DFT results

amorphous InGaZnO4 of low density (4.75 g/cm³), In atom (bonded to 5 O at 2.05 to 2.19 Å), defect-free, quenched sample 1
functional: DFT (r2SCAN)
remark: such values missed their lab check, which had only other elements; a learned potential made the glass
¹¹⁵In NQCC (C_Q): 331 MHz
asymmetry parameter η of the electric field gradient tensor: 0.18

Ga-Zn-O in the amorphous phase (Ga:Zn at. ratio 5:1), Ga atom (bonded to 4 O at 1.83 to 1.90 Å), pristine, quenched model 1
functional: DFT (r2SCAN)
remark: such values missed their lab check; a learned potential made the glass
⁷¹Ga quadrupole coupling constant (C_Q): 17.4 MHz
asymmetry parameter η of the electric field gradient tensor: 0.60

bare α-Al2O3(0001), C atom (bonded to H, 2 C and Ru; one of 10 alike) of intact adsorbed RuCp2, coverage 0.73 per nm²
functional: r2SCAN ΔSCF on r2SCAN+rVV10 geometries
remark: not checked against measurements
core-level C 1s binding-energy shift (relative to C bonded to H, 2 C and Ru in gaseous RuCp2): 0.26 eV
initial-state part of the C 1s shift (relative to C bonded to H, 2 C and Ru in gaseous RuCp2): 1.00 eV
final-state (screening) part of the C 1s shift (relative to C bonded to H, 2 C and Ru in gaseous RuCp2): -0.74 eV

bare W(110), reaction HfCp(NMe2)3 → C11H22HfN3* + H* (by C-H scission; HfCp(NMe2)3 = (cyclopentadienyl)tris(dimethylamido)hafnium) at a full inhibitor layer of (dimethylamino)trimethylsilane (bound by SiMe3(NMe2) → SiC5H14N* + ½ H2; 2.0 per nm²), less one molecule per cell,, 1.48 nm² cell
functional: rev-vdW-DF2//r2SCAN+rVV10
remark: not checked against measurements
ΔEr for forming the adsorbed products from the non-interacting reactants: -2.26 eV

gas-phase protolysis MoOCl4 + (CH3)3CNH2 → MoO((CH3)3CNH)Cl3 + HCl
functional: ωB97M-V//ωB97X-D3(BJ)
remark: this method missed its lab check on activation energies
singlet TS enthalpy relative to isolated reactants (T = 298 K): 22.8 kJ mol⁻¹

thermal Rh ALD recipe on Rh(111) with Rh(HFAC)(CO)₂ dosed first and Zn(C₂H₅)₂ second, doses: 10 Pa for 2 s then 100 Pa for 10 s, with 5 s purges, hfac: hexafluoroacetylacetonate
functional: a mean-field microkinetic model on optB88-vdW//rev-vdW-DF2 (worse than guessing on published processes)
remark: this model missed its lab check; the model has no sink for the precursor's carbon, so any that stays limits growth; saturation is unsure, as dense layers rebuild the surface; no growth of Rh, with solid C favoured; that may be false, as this functional puts deposition too far uphill
net Rh gain per ALD cycle at a substrate temperature of 100 °C: 0.00 atoms/nm²
net Rh gain per ALD cycle at a substrate temperature of 200 °C: 0.00 atoms/nm²

H₃O⁺-promoted hydrolysis of the B-F bond of [BF₃-F]⁻ in water, explicit solvation by 3 extra waters, 1 molar etchant, direct channel, not via an adduct
functional: DLPNO-CCSD(T)/CBS//B3LYP-D4 plus ωB97M-V/SMD solvation
remark: this method missed its lab check; the change with temperature is unreliable
log10 of the reaction rate per bond in 1/s from the Eyring equation at 80 °C with 1 M etchant: -5.7
log10 of the reaction rate per bond in 1/s from the Eyring equation at 160 °C with 1 M etchant: -3.5

SiH3N(CH3)2/Ni(111) (clean surface), coverage 1.20 per nm², reacted: split into SiC2H8N (on Ni) and H (on Ni), 1 Si-H bond opened
functional: vdW-DF2
remark: the same calculation in r2SCAN+rVV10 missed its lab check
E_ads for reactive adsorption from the gas phase (negative if exothermic): -1.24 eV

osmium [P6₃/mmc], suspended 1.5 nm diameter [0001]-oriented nanowire, periodic cell of 54 atoms, current parallel to the wire, at 300 K
functional: DFT (r2SCAN)
remark: not checked against measurements; magnetic here, unlike the bulk, perhaps spuriously; functionals differ widely on its moments; the k-mesh may miscount a channel
conductance in the ballistic limit: 17.2 G₀
area-normalized ballistic conductance: 0.759 ×10¹⁵ S/m²
ballistic G/A as a fraction of the bulk value: 0.528
conductivity ratio σ/σ_bulk assuming equal, constant relaxation times: 0.229
majority-spin ballistic conductance fraction G_maj/(G_maj + G_min): 53 %

extra In atom in ordinary-density amorphous SiO₂ built by bond switching, charge state +1, EF at midgap, averaged over the lowest-energy site of each cell
functional: PBEsol on r2SCAN geometries
remark: not checked against measurements; the glass is a bond-switching model
formation energy with μ_In = E(bulk In): 0.57 eV
dissolution energy with respect to a free In atom: -2.15 eV

zinc monoxide, N in an interstitial position, total magnetization (μB): 2 for q = +1, 1 for q = 0
functional: hybrid DFT (HSE06)
remark: from an extrapolated curve; such barriers missed their lab check, and real ones can be far lower
non-radiative electron-capture barrier by Marcus theory, starting from charge state +1: 0.08 eV
nonradiative hole capture barrier in the Marcus approximation, charge state 0 before capture: 0.15 eV

Σ9 (552)/(-1-12)[1-10] asymmetric tilt grain boundary in bcc Nb
functional: RPBE
remark: not checked against measurements
ideal work of separation: 3.30 J/m^2